We ran HISS on the oxygen vacancy (V_O) with adjacent lanthanum-for-hafnium substitution (2 La for 2 Hf) near the interface of amorphous SiO2 with amorphous HfO2 (1.2 Å from interface 1 on the amorphous HfO2 side) (remark: one site in one model; shallow levels aren't counted; a nearby site is lower; a lower state of another sort isn't counted) and found that its thermodynamically stable charge state with EF at the valence band maximum of amorphous HfO2 is 0.00 e and its equilibrium defect charge in the n-type limit, EF = EC of amorphous HfO2 is -2 e. When extra H atom at an interstitial site near the amorphous HfO2/amorphous Al2O3 interface (d = 1.9 Å from interface 1 into a-Al2O3, bonding: 1 O (q = +1), 2 Al (q = -1)) is calculated with HSE (remark: one site in one model; shallow levels aren't counted), the thermodynamically stable charge state with EF at the valence band maximum of amorphous HfO2 is 1 e and the equilibrium defect charge in the n-type limit, EF = EC of amorphous HfO2 is -1 e.